crystal, system, method, remark, electronic free energy relative to its polar form with 10×10¹³ holes per cm² [meV per 5-atom cell], electronic free energy relative to its polar form with 3×10¹³ holes per cm² [meV per 5-atom cell], electronic free energy relative to its polar form with 1×10¹³ holes per cm² [meV per 5-atom cell], electronic free energy relative to its polar form with no carriers [meV per 5-atom cell], electronic free energy relative to its polar form with 1×10¹³ electrons per cm² [meV per 5-atom cell], electronic free energy relative to its polar form with 3×10¹³ electrons per cm² [meV per 5-atom cell]
α-In2Se3-type monolayer of In2Se3 at the transition state of uniform polarization reversal, "the polar form is taken with its fourfold metal below and sixfold above, doped by two symmetric gates, carriers at 300 K, atoms held fixed", r2SCAN+rVV10, not checked against measurements, 59.96, 42.78, 38.30, 36.19, 37.29, 37.32